[Hf(C2H4NO2)(OH)3(H2O)2](aq), pentagonal bipyramidal, singlet, ligand bound by 1 O on N and 1 carbonyl O, protonated at amide N; ligand, in any protonation state: acetohydroxamate / B3LYP-D4/C-PCM with 12 explicit outer waters / mean bond length from Hf to the ligand's O on N 2.184 Å / mean bond length from Hf to the ligand's carbonyl O 2.278 Å / mean bond length from Hf to hydroxide 2.096 Å / mean bond length from Hf to water 2.268 Å / number of hydrogen bonds donated to the outer waters 5 / number of hydrogen bonds accepted from the outer waters 8